Crystal; Symmetry; Case; Theory; Result
AgSnBi; F-43m; -; DFT (LDA); "density of states within about 0.2 eV of the Fermi level 0.348 states/eV per atom; mean Fermi velocity 6.316 10⁵ m/s"
ZnCdGeSe4; I-4; -; DFT-r2SCAN; static dielectric constant 10
PtPdTe3Se; Cm; -; rev-vdW-DF2; computed band gap 0.0 eV
dehydroxylated pyrophyllite (Al2Si4O11); P-1; +2.25% biaxial strain in the (001) plane, other dimensions held; PBEsol+D3(BJ); computed smallest direct gap 4.167 eV